Calculated properties

Calculations on the reaction HfCp(NMe2)3 → Hf(C5H5)(NMe2)2* + NMe2* (HfCp(NMe2)3 = (cyclopentadienyl)tris(dimethylamido)hafnium) at a full inhibitor layer of 1-hexyne (bound by BuCCH → C6H9* + ½ H2; 6.3 per nm²) on bare Ru(0001) surface (1.57 nm² of surface per supercell) with r2SCAN+rVV10 (remark: not checked against measurements; a surface atom is drawn up, over an unknown barrier; from a constrained structure, not a true saddle) yield an apparent activation energy relative to the separated reactants of 9.17 eV, an activation energy Ea referenced to the adsorbed state of 9.80 eV and a shift of the transition-state energy by the inhibitor, inhibited less uninhibited surface, each at its best site of 11.66 eV.
With optB88-vdW//r2SCAN+rVV10, we obtain for the reaction O-H* + Hf(OiPr)4 → O-Hf(OiPr)3* + iPrOH (Hf(OiPr)4 = tetraisopropoxohafnium) at a full inhibitor layer of acetic acid (bound by AcOH + OH* → C2H3O2* + H2O; 3.4 per nm²), less one molecule per cell, on amorphous SiO2 with 4.1 OH per 100 Å² of surface (1.45 nm² of surface per supercell) (remark: not checked against measurements; an unconfirmed saddle; one patch of a glass that a learned potential made; the slab has a lower form) an apparent activation energy relative to the separated reactants of -1.39 eV, an activation energy Ea referenced to the adsorbed state of 0.59 eV and a shift of the transition-state energy by the inhibitor, inhibited less uninhibited surface, each at its best site of 0.21 eV.
Calculations on the reaction MoF6 → MoF5* + F* at a full inhibitor layer of ethanol (bound by EtOH + OH* → C2H5O* + H2O; 5.4 per nm²), less one molecule per cell, on amorphous Al2O3 with 7.2 OH per 100 Å² of surface (1.11 nm² of surface per supercell) with HSE06-D3(BJ)//r2SCAN+rVV10 (remark: not checked against measurements; one patch of a glass that a learned potential made; the slab has a lower form) yield an apparent activation energy relative to the separated reactants of 0.82 eV, an activation energy Ea referenced to the adsorbed state of 1.42 eV and a shift of the transition-state energy by the inhibitor, inhibited less uninhibited surface, each at its best site of 2.69 eV.
Calculations on the reaction MoCl5 → MoCl4* + Cl* at a full inhibitor layer of butylphosphonic acid (bound by BuPO3H2 + OH* → PC4H10O3* + H2O; 3.4 per nm²), less one molecule per cell, on amorphous TiO2 with 4.1 OH per 100 Å² of surface (1.46 nm² of surface per supercell) with r2SCAN+rVV10 (remark: not checked against measurements; from a constrained structure, not a true saddle; one patch of a glass that a learned potential made; the reference layer relaxed to a lower form) yield an apparent activation energy relative to the separated reactants of -0.01 eV, an activation energy Ea referenced to the adsorbed state of 1.21 eV and a shift of the transition-state energy by the inhibitor, inhibited less uninhibited surface, each at its best site of 1.39 eV.